Computed values

With mBEEF, we obtain for the (110) surface of MnPtCuAl (space group F-43m) (10.6 Å film) a N(E) within ~0.2 eV of EF of 0.410 states/eV per atom, a spin polarization near EF of -15.36 % and a maximum spin magnetic moment on a single atom of 4.194 Bohr magnetons.
With HISS, we obtain for Te on the vanadium site (Te(V)) in α-V2O5 (1 in 8) a calculated electronic gap between occupied and empty levels of 2.830 eV, a total spin moment ms of the cell of 1 Bohr magnetons and a maximum spin magnetic moment on a single atom of 0.748 Bohr magnetons.
With PBE0, we obtain for CsTiSe2 (space group C2/c) a speed of sound (shear waves, polycrystal) of 1.311 km/s and a θD^el of 131.2 K.
Calculations on the (001) facet of pyrite-type SiN2 (4.4 Å film) with r²SCAN yield a calculated VBM–CBM gap of 3.54 eV.
With PBEsol, we obtain for a neutral missing Ca atom (V(Ca)) in tetragonal CaY3Ag4 (space group P4/mmm) (32-atom cell, from the pure elements) a formation energy of 2.29 eV.
Calculations on Ge on the Ga site (Ge(Ga)) in trigonal Ti3GaCN (space group P-3m1) (1 in 8) with r2SCAN+rVV10 (remark: doubtful: it includes the strain energy of another functional's geometry) yield an energy of substitution of -0.18 eV.
Calculations on the (010) surface of MgCoAs (space group Pnma) (3.9 Å film) with HISS yield an ionization potential (IP) of 4.04 eV.
Calculations on Ta on the Y site (Ta(Y)) in tetragonal YB2C2 (space group I4/mcm) (1 in 8) with r²SCAN yield an energy of substitution of 4.05 eV.
Calculations on a neutral missing La atom (V(La)) in orthorhombic La4Te7 (space group Cmm2) (33-atom cell, La-rich) with r²SCAN yield a formation energy of 5.20 eV.
With PBEsol, we obtain for rhombohedral Ti2Pt3Cu3 (space group R32) a N(E) within ~0.4 eV of EF of 0.402 states/eV per atom.
With r²SCAN, we obtain for Hf5Sn4 (space group P63/mcm) an a-axis length of 8.725 angstrom and a lattice constant c of 5.890 angstrom.
Calculations on neutral antisite Mg on the Bi sublattice (Mg(Bi)) in cubic Mg6Bi2N (space group Fm-3m) (36-atom cell) with r²SCAN yield a N(E) within ~0.4 eV of EF of 0.176 states/eV per atom.
With LDA, we obtain for the (110) surface of RbKCdO2 (space group I4mm) (11.3 Å film) an ionization potential (IP) of 3.97 eV.
With LDA, we obtain for the (10-11) facet of rhombohedral Au4InGa2 (space group R-3m) (7.3 Å film) a N(E) within ~0.2 eV of EF of 0.388 states/eV per atom.
Calculations on Br on the Se site (Br(Se)) (site 6 of 7) in trigonal Sn3GeSSe7 (space group P3m1) (1 in 21) with PBEsol+D3(BJ) (remark: doubtful: it includes the strain energy of another functional's geometry) yield an energy of substitution of -0.67 eV.
Calculations on the (0001) facet of trigonal Ti6Al2O (space group P-3m1) (9.3 Å film) with SCAN yield an electron work function of 4.53 eV.